First-principles data

r2SCAN gives a (010)-oriented Nb2LiO4 surface (space group Pnnm) a work function Φ of 3.39 eV.

r2SCAN gives ScTb2Pr2Si4 (space group P2_1/c) (remark: 4f moments left out; the magnetic order is undecided) a net spin moment of 0.11 μB per atom.

r2SCAN predicts that Ni13La3B2 (space group P6/mmm) has a B_0 of 151 GPa.

r²SCAN+rVV10 gives TiSc (space group Pbcm) a theoretical E_gap of 0.00 eV.

r²SCAN+U predicts that La2NiRuO6 (space group P21/c) has a ΔH_f of -2.60 eV/atom.

r2SCAN predicts that NiMgHo (space group Cmcm) (remark: 4f levels left out) has a theoretical E_gap of 0.00 eV.

r²SCANh gives Ba7SrZn16O24 (space group Fmmm) a theoretical energy gap including spin-orbit interaction of 2.94 eV, a mass density of 6.56 g cm⁻³ and a decomposition energy (negative if stable) of 27 meV per atom.

r2SCAN gives Rb2PtI6O18 (space group R-3) a mass density of 5.42 g cm⁻³, a decomposition energy (negative if stable) of -37 meV per atom and a cohesive energy of 3.03 eV/atom.

the study of a defect in DD-RSH-CAM (on r²SCAN+rVV10's structures) gives the point defect Zn_S in Al4ZnS7 (space group Pmn2_1) a donor level below the CBM (DD-RSH-CAM) of 2.68 eV.

r2SCAN gives zirconium dialuminide (ZrAl2) (space group Cmmm) a B_0 of 109 GPa.

r2SCAN gives a (10-10)-oriented SnZrCu2 surface (space group P6_3/mmc) an E_surf of 1.53 J/m2.

r2SCAN predicts that the (212) surface plane of diniobium carbide (Nb2C) (space group Pnma) has an E_surf of 3.06 J/m2.

RPA, on RPBE's structures predicts that the (010) surface plane of bilayer strontium ruthenate (Sr3Ru2O7) (space group Ccce) (sites: 1) has a ΔE_H* (RPA) of 0.31 eV.

the study of doping limits (r²SCAN+rVV10, against HSE06's band edges) predicts that InCu2BSe4 (space group I-4) has an E_C − E_F at the n-type doping limit of 1.108 eV and a p-type pinning energy relative to the VBM of -0.29 eV.

HSE06 gives GaCd2CuS4 (space group I-42m) a theoretical E_gap of 1.91 eV.

r2SCAN predicts that the (010) surface of CaPdSn2 (space group Cmcm) has an E_surf of 0.62 J/m2.